Calculated properties

Within r²SCAN+rVV10, HgSb2I6 [P-31m] is found to have a formation energy of -0.25 eV per atom.
Within r2SCAN, Cu2Cr3AsS8 [R-3m] is found to have a formation energy of -0.72 eV per atom.
Ba6AsTe2At3 [C2/m] was studied in r²SCAN+rVV10, where its formation energy equals -1.74 eV per atom.
Within r2SCAN, Ga3Pu5 [I4/mcm] is found to have a formation energy of -0.38 eV per atom.
MnAgP2Se6 [C2] was studied in r²SCAN+rVV10, where its formation energy equals -0.32 eV per atom.
Within r2SCAN, Ta3ZrB4 [Pmm2] is found to have a formation energy of -0.84 eV per atom.
Within r2SCAN, Ga2Ni4HfSc [P-6m2] is found to have a formation energy of -0.59 eV per atom.
Within r2SCAN, Nb2CSe [P63/mmc] is found to have a formation energy of -0.78 eV per atom.